crystal	space group	method	wavenumber of the lowest-lying optical phonon at the Brillouin zone centre (negative if imaginary) [cm-1]
Hf2TiCrN4	I-4m2	PBEsol	103.6
V4Cr3	Cm	SevenNet-l3i5 (machine-learned potential)	132.1
Al2 Ba1 Pt2	P4/nmm	MACE-MPA-0 (machine-learned potential)	46.47
O2 Sr1 Zn1	R-3m	MACE-MPA-0+D3(BJ) (machine-learned potential)	124.7
V6W5Mo	Immm	PET-MAD-S 1.6 (machine-learned potential)	118.7
La2AlSi	Amm2	PBEsol+SOC	89.36
Sb2STe2	Pm	MACE-MPA-0+D3(BJ) (machine-learned potential)	48.10
Be2 Se1 Te1	I-42d	SevenNet-l3i5 (machine-learned potential)	102.0
Fe4Ge	I4/m	PBEsol	185.9
As5 La1 Y4	C2/m	MACE-MPA-0 (machine-learned potential)	82.11
Ga2 Pt2 Sc1 Zn2	R-3m	PBEsol	69.25
As2 La1 Zn1	P4/nmm	PBEsol	55.52